compound & symmetry & system & method & remark & result \\
\hline
ZnIn2S2Se2 & P1 & Cu substituting for Zn, 1 in 5 & PET-OMat-S (machine-learned potential) & - & substitution energy 1.54 eV \\
intermetallic CuAg & No. 51 & - & SevenNet-0 (machine-learned potential) & - & volume 14.9 Å³/atom \\
lanthanum ruthenium palladium silicide (LaRuPdSi2) & No. 119 & (100) face, film thickness 8.2 Å & MGGAC & - & work function 4.01 eV \\
Sc2SbBi (100) surface & No. 57 & film thickness 8.3 Å & r2SCAN+SOC & - & work function 4.33 eV \\
Pt3Zn2 & R-3m & (10-11) surface, 4.8 Å film & BEEF-vdW & doubtful: it includes the strain energy of another functional's geometry & surface energy 1.51 J/m2 \\
Ag5ZnSb & P4/mmm & Li substituting for Zn, 1 in 4 & DFT (PBEsol) & - & density of states within about 0.4 eV of the Fermi level 0.347 states/eV per atom \\
Ga8P5Sb3 & No. 6 & - & HSE03+SOC & - & computed widest gap near the Fermi level 0.372 eV; computed gap between filled and empty levels 0.372 eV \\
Pd6BC & No. 149 & - & DFT (PBEsol) & - & bulk modulus 208 GPa \\
intermetallic RhPdAu7 & No. 44 & - & MS-PBEl & - & density of states within about 0.4 eV of the Fermi level 0.692 states/eV per atom \\
Co6BPb2 & No. 225 & - & r2SCAN meta-GGA & - & net moment 1.06 μB/atom \\
WMo3P6Sb2 & No. 8 & - & GAM & - & volume 15.4 Å³/atom \\
Mn2CoSn & F-43m & (110) surface, 6.3 Å film & r2SCAN meta-GGA & - & density of states within about 0.2 eV of the Fermi level 0.562 states/eV per atom; largest spin moment on one atom 3.889 μB \\
intermetallic LaIr2Ga2 (100) surface & No. 129 & film thickness 8.5 Å & MS-PBEl & - & work function 3.84 eV \\
calcium zinc aluminum germanide (Ca3ZnAl3Ge2) & No. 189 & (10-10) face, film thickness 18.1 Å & DFT (PBEsol) & - & density of states within about 0.2 eV of the Fermi level 0.348 states/eV per atom \\
cobalt aluminum silicide (Co2AlSi2) & No. 164 & point defect Sn_{Si}, 1 out of 18 & HSE06 hybrid DFT & - & density of states within about 0.4 eV of the Fermi level 0.240 states/eV per atom \\
intermetallic Nb4VIr5 & No. 123 & - & HSE12 & - & density of states within about 0.2 eV of the Fermi level 0.625 states/eV per atom \\
gadolinium palladium silicide (GdPd2Si) & No. 62 & (100) face, film thickness 11.0 Å & r2SCAN meta-GGA & - & density of states within about 0.2 eV of the Fermi level 0.533 states/eV per atom; spin polarisation near the Fermi level -3.30 %; largest spin moment on one atom 7.163 μB \\
θ-aluminum oxide & No. 12 & point defect Ge_{O} (site 2 of 3), 1 out of 36 & DFT (PBEsol) & - & substitution energy 11.80 eV \\
intermetallic CrRh & No. 123 & - & BLYP & - & density of states within about 0.2 eV of the Fermi level 0.942 states/eV per atom; mean Fermi velocity 4.234 10⁵ m/s \\
intermetallic Co4Pt5Ni (110) surface & No. 123 & film thickness 7.5 Å & HSE06 hybrid DFT & doubtful: it includes the strain energy of another functional's geometry & surface energy 1.79 J/m2 \\
intermetallic BaSr4Ca (110) surface & No. 123 & film thickness 10.0 Å & r2SCAN meta-GGA & doubtful: the cells may differ in a second way, such as a distortion that only some of them made, so their differences needn't come from the stated change & surface energy 0.39 J/m2 \\
palladium zinc oxide (Pd3ZnO6) & No. 65 & neutral point defect V_{Pd} (6-fold site), supercell size: 40 atoms & r2SCAN meta-GGA & - & net spin moment of the cell 3.926 μB; largest spin moment on one atom 0.364 μB \\
α-manganese molybdate & No. 12 & point defect Al_{Mn} (site 2 of 2), 25% Al-doped & MGGAC & not the ground state & net spin moment of the cell 16 μB; largest spin moment on one atom 4.475 μB \\
titanium tin sulfide (TiSn4S10) & No. 164 & neutral point defect Ti_{i}, supercell size: 45 atoms & rVV10 & - & largest shift of a host atom 0.364 Å \\
NbOBrI2 & No. 12 & point defect Mo_{Nb}, 1 out of 6 & TASK & - & computed widest gap near the Fermi level 0.838 eV; computed gap between filled and empty levels 0.838 eV \\
intermetallic Fe6CoNi5Pt2 & No. 38 & - & SevenNet-0 (machine-learned potential) & - & energy of formation -0.01 eV/atom \\
strontium thorium bromide (SrThBr6) & - & point defect S_{Br} (next to 2 Th) in a sheet, 1 out of 24 & r2SCAN meta-GGA & doubtful & electron affinity 6.09 eV \\
CuPt-ordered InGaSb2 & - & - & r2SCAN meta-GGA & - & lattice constant a 4.487 Å; lattice constant c 22.06 Å; density 5.543 g/cm³; mean distance to the nearest neighbour 2.705 Å; shortest distance between two atoms 2.655 Å \\
YCuSTe & P21/c & - & DFT-LDA & doubtful: it includes the strain energy of another functional's geometry & energy of formation -1.26 eV/atom \\
intermetallic Ta2Pd & No. 69 & neutral point defect V_{Ta}, supercell size: 27 atoms & r2SCAN-L & - & density of states within about 0.4 eV of the Fermi level 0.783 states/eV per atom \\
potassium lithium gallium arsenide (K2LiGaAs2) & No. 64 & (110) face, film thickness 9.6 Å & r2SCAN+rVV10+SOC & - & ionization energy 3.43 eV \\
strontium aluminum hafnium oxide (Sr3Al2Hf3O12) & No. 146 & neutral point defect V_{Al} (site 1 of 2), supercell size: 40 atoms & r2SCAN meta-GGA & - & net spin moment of the cell 3 μB; largest spin moment on one atom 0.695 μB \\